* rhombohedral nickel monoselenide, (11-20)-oriented surface, 14.8 Å thin film: DFT (PBEsol) workfunction 4.95 eV
* NiSi2 [Fm-3m], (110) surface, 3.8 Å film: DFT (PBE) (remark: doubtful: it includes the strain energy of another functional's geometry) E_surf 1.28 J m⁻²